Calculations on ScBi2FeO6 (R3) (ε_biax = +3% in the (0001) plane) with PBE0 yield a calculated E_gap of 4.05 eV.